At the r²SCAN level, CuZnGa (F-43m) shows a states at the Fermi level per eV per atom of its element (Cu 3d) of 0.080, a states at the Fermi level per eV per atom of its element (Zn 3d) of 0.012, a states at the Fermi level per eV per atom of its element (Ga 4s) of 0.070 and a states at the Fermi level per eV per atom of its element (Ga 4p) of 0.53.
According to r²SCAN, Ti2Pd3Cu3 (R32, no. 155) has a states at the Fermi level per eV per atom of its element (Ti 3d) of 0.99, a states at the Fermi level per eV per atom of its element (Pd 4d) of 0.22 and a states at the Fermi level per eV per atom of its element (Cu 3d) of 0.096.
At the r²SCAN level, LaMg8Al4 (I4/mmm, no. 139) shows a states at the Fermi level per eV per atom of its element (La 5d) of 0.81, a states at the Fermi level per eV per atom of its element (La 4f) of 0.15 and a states at the Fermi level per eV per atom of its element (Al 3p) of 0.40.
At the r²SCAN level, Pt8Ga2Sn (C2/m, no. 12) shows a states at the Fermi level per eV per atom of its element (Pt 5d) of 0.48, a states at the Fermi level per eV per atom of its element (Ga 4s) of 0.061, a states at the Fermi level per eV per atom of its element (Ga 4p) of 0.20, a states at the Fermi level per eV per atom of its element (Sn 5s) of 0.10 and a states at the Fermi level per eV per atom of its element (Sn 5p) of 0.20.
At the r²SCAN level, VMoCrMn (F-43m, no. 216) shows a states at the Fermi level per eV per atom of its element (V 3d) of 0.68, a states at the Fermi level per eV per atom of its element (Mo 4d) of 0.60, a states at the Fermi level per eV per atom of its element (Cr 3d) of 0.37 and a states at the Fermi level per eV per atom of its element (Mn 3d) of 0.68.
At the r2SCAN+rVV10 level, CaIrSn (P4/nmm) shows a states at the Fermi level per eV per atom of its element (Ca 3d) of 0.44, a states at the Fermi level per eV per atom of its element (Ir 5d) of 0.34, a states at the Fermi level per eV per atom of its element (Sn 5s) of 0.017 and a states at the Fermi level per eV per atom of its element (Sn 5p) of 0.38.
At the r2SCAN+rVV10 level, Ca2SnS (R-3m, no. 166) shows a states at the Fermi level per eV per atom of its element (Ca 3d) of 0.096, a states at the Fermi level per eV per atom of its element (Sn 5s) of 0.022, a states at the Fermi level per eV per atom of its element (Sn 5p) of 0.43 and a states at the Fermi level per eV per atom of its element (S 3p) of 0.003.
At the r²SCAN level, La4Sn2Sb (I-42d, no. 122) shows a states at the Fermi level per eV per atom of its element (La 5d) of 1.22, a states at the Fermi level per eV per atom of its element (La 4f) of 0.088, a states at the Fermi level per eV per atom of its element (Sn 5s) of 0.009, a states at the Fermi level per eV per atom of its element (Sn 5p) of 0.13, a states at the Fermi level per eV per atom of its element (Sb 5s) of 0.009 and a states at the Fermi level per eV per atom of its element (Sb 5p) of 0.081.
At the r²SCAN level, YCuP2 (Fmm2, no. 42) shows a states at the Fermi level per eV per atom of its element (Y 4d) of 0.13, a states at the Fermi level per eV per atom of its element (Cu 3d) of 0.081 and a states at the Fermi level per eV per atom of its element (P 3p) of 0.19.
According to r2SCAN+rVV10, Cr2AsTe6 (P-31m, no. 162) has a states at the Fermi level per eV per atom of its element (Cr 3d) of 0.19, a states at the Fermi level per eV per atom of its element (As 4s) of 0.034, a states at the Fermi level per eV per atom of its element (As 4p) of 0.18, a states at the Fermi level per eV per atom of its element (Te 5s) of 0.012 and a states at the Fermi level per eV per atom of its element (Te 5p) of 0.45.
According to r²SCAN, Nb2NiSn (P4/mmm, no. 123) has a states at the Fermi level per eV per atom of its element (Nb 4d) of 0.93, a states at the Fermi level per eV per atom of its element (Ni 3d) of 0.90, a states at the Fermi level per eV per atom of its element (Sn 5s) of 0.008 and a states at the Fermi level per eV per atom of its element (Sn 5p) of 0.18.
At the r²SCAN level, La2Rh5Ge4 (Fmmm) shows a states at the Fermi level per eV per atom of its element (La 5d) of 0.62, a states at the Fermi level per eV per atom of its element (La 4f) of 0.092, a states at the Fermi level per eV per atom of its element (Rh 4d) of 0.37, a states at the Fermi level per eV per atom of its element (Ge 4s) of 0.036 and a states at the Fermi level per eV per atom of its element (Ge 4p) of 0.36.